Calculated properties

Q: What does r²SCAN+rVV10 give for a surface Sn atom (bonded to 5 O; 1.6 Å below the surface's top heavy atom; one of 6 alike) of bare rutile SnO2(110)?
A: The smallest bonded Sn–O distance is 1.98 Å and the largest bond length d(Sn–O) is 2.05 Å.